Computed values

| formula | space group | system | method | remark | result |
|---|---|---|---|---|---|
| vacancy-ordered double perovskite Cs2PtCl6 | Fm-3m | +1.6% uniaxial strain along [110] | DFT (PBEsol) | - | energy relative to the unstrained structure 0.286 meV atom⁻¹; longitudinal stress in uniaxial tension (+) or compression (−) 0.254 GPa |
| alpha-AgGaO2 | R-3m | +0.8% uniaxial strain along [0001] | DFT-LDA | - | energy relative to the unstrained structure 0.929 meV atom⁻¹; longitudinal stress in uniaxial tension (+) or compression (−) 3.423 GPa |
| ordered Ga0.2In0.8As0.4Sb0.6 | I-4m2 | under uniaxial strain of +1% in the [100] direction | MACE-MPA-0 (machine-learned potential) | - | energy relative to the unstrained structure 0.552 meV atom⁻¹; longitudinal stress in uniaxial tension (+) or compression (−) 0.549 GPa |
| Mo3Co4Sn2 | P-3m1 | shear strain of +3.38% between the [1-100] and [0001] directions | PET-OMat-S (machine-learned potential) | - | energy relative to the unstrained structure 1.194 meV atom⁻¹; τ_shear 0.729 GPa |
| HfTiSi4 | F222 | -2.4% biaxial strain in the (001) plane | r2SCAN meta-GGA | doubtful | energy relative to the unstrained structure 19.71 meV atom⁻¹ |
| ordered In0.25Al0.75Sb0.25As0.75 | P3m1 | +2% equibiaxial strain in (0001), other strain components zero | DFT (PBEsol) | - | energy relative to the unstrained structure 9.127 meV atom⁻¹; average of the two in-plane principal stresses (tension taken as positive) 2.744 GPa |
| InGa4N2As3 | R3m | under uniaxial strain of +2.4% in the [11-20] direction | DFT (PBEsol) | - | energy relative to the unstrained structure 2.542 meV atom⁻¹; longitudinal stress in uniaxial tension (+) or compression (−) 1.596 GPa |
| ordered Ba0.5Sr0.5Cl2 | P4/mmm | biaxial ε∥ = +1.6%, (110) plane | PET-OMat-S (machine-learned potential) | - | energy relative to the unstrained structure 3.174 meV atom⁻¹; average of the two in-plane principal stresses (tension taken as positive) 0.987 GPa |
| boron nitride (BN) | P-6m2 | under uniaxial strain of +1% in the [1-100] direction | r2SCAN+rVV10 | - | energy relative to the unstrained structure 2.303 meV atom⁻¹; longitudinal stress in uniaxial tension (+) or compression (−) 8.745 GPa |
| HfOSe | P4/nmm | biaxial ε∥ = -2.25%, (110) plane | r2SCAN meta-GGA | - | energy relative to the unstrained structure 14.21 meV atom⁻¹; average of the two in-plane principal stresses (tension taken as positive) -7.178 GPa |
| NaNbS2 | P-6m2 | -1% biaxial strain in the (0001) plane | PET-OMat-S (machine-learned potential) | - | energy relative to the unstrained structure 2.101 meV atom⁻¹; average of the two in-plane principal stresses (tension taken as positive) -1.857 GPa |
| TiPtS2Se2 | P-3m1 | biaxial ε∥ = -0.75%, (11-20) plane | rVV10 | - | energy relative to the unstrained structure 0.665 meV atom⁻¹; average of the two in-plane principal stresses (tension taken as positive) -0.681 GPa |
| chalcopyrite silver gallium sulfide | - | +3.6% equibiaxial strain in (100), other strain components zero | PET-MAD-S 1.6+D3(BJ) (machine-learned potential) | - | energy relative to the unstrained structure 21.64 meV atom⁻¹; average of the two in-plane principal stresses (tension taken as positive) 4.236 GPa |
| XeC2O4F2 | C2/m | -4.5% biaxial strain in the (100) plane | r2SCAN+D3(BJ) | - | energy relative to the unstrained structure 4.488 meV atom⁻¹; average of the two in-plane principal stresses (tension taken as positive) -0.679 GPa |
| C10H6Ga2F4N4 | C2/m | under uniaxial strain of +1.5% in the [001] direction | rVV10 | - | energy relative to the unstrained structure 0.047 meV atom⁻¹; longitudinal stress in uniaxial tension (+) or compression (−) 0.048 GPa |
| BaCF | C2/m | shear strain of +4.5% between the [100] and [010] directions | DFT (PBEsol) | - | energy relative to the unstrained structure 2.931 meV atom⁻¹; τ_shear 0.966 GPa |
| Co4CuSe8 | F-43m | under uniaxial strain of -1.2% in the [001] direction | PET-OMat-S (machine-learned potential) | - | energy relative to the unstrained structure 0.336 meV atom⁻¹; longitudinal stress in uniaxial tension (+) or compression (−) -0.516 GPa |
| GeSi2 | P-3m1 | biaxial ε∥ = +2.4%, (0001) plane | GFN1-xTB (tight binding) | - | energy relative to the unstrained structure 13.05 meV atom⁻¹; average of the two in-plane principal stresses (tension taken as positive) 3.653 GPa |
| PbSnMgTe3 | Imm2 | +3% biaxial strain in the (100) plane, other dimensions held | DFT (PBEsol) | - | energy relative to the unstrained structure 16.88 meV atom⁻¹; average of the two in-plane principal stresses (tension taken as positive) 2.778 GPa |
| Pd3Au3In2 | Pmmm | uniaxial strain ∥ [001]: -1.5%, transverse dimensions constant | DFT (PBEsol) | - | energy relative to the unstrained structure 2.315 meV atom⁻¹; longitudinal stress in uniaxial tension (+) or compression (−) -3.025 GPa |
| L10 NiFe | - | under uniaxial strain of -1.5% in the [100] direction | EAM (force field) | not the ground state | energy relative to the unstrained structure 1.879 meV atom⁻¹; longitudinal stress in uniaxial tension (+) or compression (−) -4.050 GPa |
| Y2Ir6B | Fm-3m | biaxial ε∥ = -2%, (001) plane | r2SCAN meta-GGA | doubtful | energy relative to the unstrained structure 16.50 meV atom⁻¹ |
| ordered Sr0.2Ca0.8Ag | P4/mmm | +1% equibiaxial strain in (001), other strain components zero | DFT (PBEsol) | - | energy relative to the unstrained structure 1.479 meV atom⁻¹; average of the two in-plane principal stresses (tension taken as positive) 0.927 GPa |
| Ca2PtRhSi2 | P21/m | -0.75% biaxial strain in the (001) plane | PET-OMat-S (machine-learned potential) | - | energy relative to the unstrained structure 0.817 meV atom⁻¹; average of the two in-plane principal stresses (tension taken as positive) -0.896 GPa |
| TiCu2 | Cmcm | under uniaxial strain of +1.5% in the [001] direction | SevenNet-0 (machine-learned potential) | - | energy relative to the unstrained structure 0.746 meV atom⁻¹; longitudinal stress in uniaxial tension (+) or compression (−) 1.177 GPa |
| HgGa4As4Se | R3m | +3.6% uniaxial strain along [1-100], other dimensions held | r2SCAN meta-GGA | - | energy relative to the unstrained structure 10.86 meV atom⁻¹; longitudinal stress in uniaxial tension (+) or compression (−) 4.023 GPa |
| ordered ZnTe0.25S0.25Se0.5 | Cm | under uniaxial strain of -1.2% in the [010] direction | PET-OMat-S (machine-learned potential) | - | energy relative to the unstrained structure 0.834 meV atom⁻¹; longitudinal stress in uniaxial tension (+) or compression (−) -0.913 GPa |
| Cu3CS4 | I-42m | +1% uniaxial strain along [001] | HSE06 hybrid DFT | - | energy relative to the unstrained structure 0.381 meV atom⁻¹; longitudinal stress in uniaxial tension (+) or compression (−) 0.676 GPa |
| zinc peroxide (ZnO2) | Pa-3 | under uniaxial strain of -3% in the [111] direction | PET-MAD-S 1.6+D3(BJ) (machine-learned potential) | - | energy relative to the unstrained structure 4.750 meV atom⁻¹; longitudinal stress in uniaxial tension (+) or compression (−) -5.227 GPa |
| NaCu2VS4 | P-42m | +2.4% uniaxial strain along [110], other dimensions held | SevenNet-l3i5 (machine-learned potential) | - | energy relative to the unstrained structure 1.931 meV atom⁻¹; longitudinal stress in uniaxial tension (+) or compression (−) 1.025 GPa |
| ordered LuSc3Sb0.5As3.5 | Imm2 | under uniaxial strain of +1% in the [010] direction | PET-MAD-S 1.6 (machine-learned potential) | - | energy relative to the unstrained structure 1.102 meV atom⁻¹; longitudinal stress in uniaxial tension (+) or compression (−) 1.654 GPa |
| indium(III) telluride (In2Te3) | Cmc21 | biaxial ε∥ = +1%, (001) plane | PET-MAD-S 1.6+D3(BJ) (machine-learned potential) | - | energy relative to the unstrained structure 1.131 meV atom⁻¹; average of the two in-plane principal stresses (tension taken as positive) 0.513 GPa |